Computed values

vacuum-separated ZrO2 (110) slab containing 6 cation planes and constructed from the tetragonal structure (space group P42/nmc), indexed on a 3.6 × 3.6 × 5.2 Å cell, with 2 × (O replaced by NH) on each face per 26 Å² cell by r2SCAN+rVV10 (remark: the same calculation in HSE06 missed its lab check; it may have no barrier to the lower form; sensitive to the arrangement of H; only metastable; the k-mesh can miss a band edge) => ionization energy from the bulk VBM averaged over both surfaces 6.19 eV
gas-phase reaction AlCl2(OtBu) → AlCl2(OH) + Me2C=CH2 by r2SCAN-D4//PBE0-D3(BJ) (remark: not checked against measurements) => enthalpy of activation at 298 K (one step) 209.9 kJ/mol
SiF adsorbed on Si-terminated tetragonal WSi2(112) by rev-vdW-DF2 (remark: the surface itself rearranges) => q_Bader(ads) -0.10 e, work function shift on adsorption at 1 adsorbate per 1.24 nm² 0.17 eV, highest unscaled harmonic adsorbate frequency ω_max 816 cm⁻¹
reaction RuCl2(CO)3(g) + H2O(g) → Ru(s) + 3 CO(g) + 1/2 O2(g) + 2 HCl(g) by CCSD(T) with measured sublimation enthalpies => heat of reaction at 298 K (ΔH) 3.47 eV